First-principles data

Calculations on the reaction O-H* + HfCl4 → O-HfCl3* + HCl at a full inhibitor layer of butanethiol (bound by BuSH + OH* → C4H9S* + H2O; 3.8 per nm²), less one molecule per cell, on hydroxylated monoclinic HfO₂(1̄11) surface with 2.3 terminal and 2.3 bridging OH groups per nm² (supercell area of 1.31 nm²) with rev-vdW-DF2//r2SCAN+rVV10 (remark: not checked against measurements; from a constrained structure, not a true saddle) yield an ETS − E(separated reactants) of -1.03 eV, an activation barrier from the adsorbed state of 0.62 eV and a ΔE‡ shift of the TS level by the inhibitor (inhibited − uninhibited, best site on each) of 0.93 eV.